First-principles data

[HSE] monoclinic GeO2 (germanium dioxide) (C2/m), (100) face, 13.7 Å thin film: electron affinity χ = 5.41 eV
[HSEsol] monoclinic Ag2GeS3 (Cc), (010) face, 12.1 Å thin film: electron affinity χ = 4.48 eV
[GGA-PBEsol] wolframite-type indium vanadate (P2/c), (001) face, 7.4 Å thin film: electron affinity χ = 4.89 eV
[rev-vdW-DF2] Hf3Ti2S2Se8 (C2/m), sheet, 2 layers: electron affinity χ = 5.58 eV
[vdW-DF-cx] rhombohedral InAl3P2As2 (R3m), (11-20) face, 10.0 Å thin film: electron affinity χ = 4.51 eV
[LDA] orthorhombic Ag2S3 (Fdd2), (100) face, 9.0 Å thin film: electron affinity χ = 4.95 eV
[optB88-vdW] monoclinic BaAgBiS3 (P21/m), (100) face, 8.2 Å thin film: electron affinity χ = 4.87 eV
[HSE] Sb3AsS6, neutral arsenic antisite on the antimony site (3-fold site) in a sheet, periodic cell with 40 atoms (remark: doubtful): electron affinity χ = 4.30 eV
[r²SCAN] cubic ceria, (111) face, 6.2 Å thin film: electron affinity χ = 4.38 eV [experiment: CeO2 (Fm-3m): electron affinity 4 eV (from conduction band minimum versus vacuum)]
[HSE] monoclinic In3P2As (C2), (100) face, 12.6 Å thin film: electron affinity χ = 3.89 eV
[r2SCAN+D3(BJ)] tetragonal MgCdZn2O4 (I-4m2), (100) face, 11.1 Å thin film: electron affinity χ = 3.53 eV
[r²SCAN] tetragonal BaAlSiF (P4/nmm), (100) face, 8.4 Å thin film: electron affinity χ = 3.16 eV